{"compound": "surface reaction MoOCl₄_ads → MoCl₄_ads + O_ads on Mo(110) with 10.7 × 10¹⁴ cm⁻² of preadsorbed Si", "system": "surface cell area 1.12 nm²", "method": "RPBE//rev-vdW-DF2", "energy of the transition state relative to the gas-phase reactant [eV]": -0.72, "energy of the transition state less that on the clean surface, both relative to the gas [eV]": 3.04}